- unmodified aluminum (111), ordered monolayer of the alkyne C10H18 (R-C≡CH → RCC* + ½ H2, R = octyl), 1-molecule cell, 3.63 molecules/nm²: r2SCAN+rVV10 on rev-vdW-DF2 geometries (remark: not checked against measurements) bare-surface work function Φ0 4.17 eV
- unmodified cobalt (0001), ordered monolayer of the phosphonic acid C18H39O3P (R-PO(OH)2 → RPO3* + H2, R = octadecyl), 1-molecule cell, 3.81 molecules/nm²: optB88-vdW on rev-vdW-DF2 geometries (remark: not checked against measurements; noisy by about 0.05 eV) bare-surface work function Φ0 5.23 eV
- unmodified iridium (111), ordered monolayer of the phosphonic acid C18H39O3P (R-PO(OH)2 → RPO3* + H2, R = octadecyl), 1-molecule cell, 5.24 molecules/nm²: r2SCAN+rVV10 on rev-vdW-DF2 geometries (remark: not checked against measurements) bare-surface work function Φ0 5.64 eV
- bare β-Mo₂N-type tetragonal W₂N(001), ordered monolayer of the amine C12H27N (R-NH2 → RNH2*, R = dodecyl), 1-molecule cell, 5.46 molecules/nm²: rev-vdW-DF2 (remark: not checked against measurements) bare-surface work function Φ0 4.23 eV
- pristine (110) face of RuO₂, ordered monolayer of the sulfonic acid C8H18O3S (R-SO3H → RSO3* + H*, R = octyl, H* on a surface anion), 2-molecule cell, 3.4 molecules/nm²: optB88-vdW on rev-vdW-DF2 geometries (remark: not checked against measurements; r2SCAN+rVV10's magnetism here may be an artefact; noisy by about 0.05 eV) bare-surface work function Φ0 5.76 eV
- bare TiN(100), ordered monolayer of the alcohol C4H10O (R-OH → RO* + ½ H2, R = butyl), 3.2 molecules per nm², 2 per cell: optB88-vdW on rev-vdW-DF2 geometries (remark: not checked against measurements; noisy by about 0.05 eV) bare-surface work function Φ0 3.19 eV
- unmodified copper (100), ordered monolayer of the thiol C6HF5S (R-SH → RS* + ½ H2, R = pentafluorophenyl), 1-molecule cell, 2.63 molecules/nm²: optB88-vdW on rev-vdW-DF2 geometries (remark: not checked against measurements; noisy by about 0.05 eV) bare-surface work function Φ0 4.83 eV
- pristine (110) face of NiAl, ordered monolayer of the alkyne C6H10 (R-C≡CH → RCC* + ½ H2, R = butyl), 2-molecule cell, 3.46 molecules/nm²: optB88-vdW on rev-vdW-DF2 geometries (remark: not checked against measurements; noisy by about 0.05 eV) bare-surface work function Φ0 4.89 eV
- unmodified silver (111), ordered monolayer of the phosphonic acid C6H7O3P (R-PO(OH)2 → RPO3H* + ½ H2, R = phenyl), 1-molecule cell, 3.47 molecules/nm²: optB88-vdW on rev-vdW-DF2 geometries (remark: not checked against measurements; noisy by about 0.05 eV) bare-surface work function Φ0 4.82 eV
- unmodified gold (111), ordered monolayer of the thiol C6H5F9S (R-SH → RS* + ½ H2, R = 1H,1H,2H,2H-perfluorohexyl), 1-molecule cell, 2.29 molecules/nm²: BEEF-vdW on rev-vdW-DF2 geometries (remark: not checked against measurements; without the herringbone reconstruction) bare-surface work function Φ0 5.38 eV
- unmodified platinum (111), ordered monolayer of the amine C4H11N (R-NH2 → RNH2*, R = butyl), 1-molecule cell, 3.75 molecules/nm²: optB88-vdW on rev-vdW-DF2 geometries (remark: not checked against measurements; noisy by about 0.05 eV) bare-surface work function Φ0 6.00 eV
- unmodified nickel (111), ordered monolayer of the alkyne C12H5F17 (R-C≡CH → RCC* + ½ H2, R = 1H,1H,2H,2H-perfluorodecyl), 1-molecule cell, 3.21 molecules/nm²: optB88-vdW on rev-vdW-DF2 geometries (remark: not checked against measurements; noisy by about 0.05 eV) bare-surface work function Φ0 5.38 eV
- unmodified niobium (110), ordered monolayer of the amine C4H11N (R-NH2 → RNH2*, R = butyl), 2-molecule cell, 3.72 molecules/nm²: optB88-vdW on rev-vdW-DF2 geometries (remark: not checked against measurements; noisy by about 0.05 eV) bare-surface work function Φ0 4.70 eV
- bare CoSi2(111), ending in a Si-Co-Si trilayer, ordered monolayer of the carboxylic acid C13H26O2 (R-COOH → RCOO* + ½ H2, R = dodecyl), 5.47 molecules per nm², 2 per cell: optB88-vdW on rev-vdW-DF2 geometries (remark: not checked against measurements; noisy by about 0.05 eV) bare-surface work function Φ0 5.31 eV
- adsorbate-free θ-phase TaN(0001) with Ta as the top layer, ordered monolayer of the thiol C10H5F17S (R-SH → RS* + ½ H2, R = 1H,1H,2H,2H-perfluorodecyl), 1-molecule cell, 3.36 molecules/nm²: optB88-vdW on rev-vdW-DF2 geometries (remark: not checked against measurements; noisy by about 0.05 eV) bare-surface work function Φ0 5.26 eV
- bare RuAl(110), ordered monolayer of the sulfonic acid C10H5F17O3S (R-SO3H → RSO3* + ½ H2, R = 1H,1H,2H,2H-perfluorodecyl), 3.19 molecules per nm², 2 per cell: optB88-vdW on rev-vdW-DF2 geometries (remark: not checked against measurements; r2SCAN+rVV10's magnetism here may be an artefact; noisy by about 0.05 eV) bare-surface work function Φ0 4.92 eV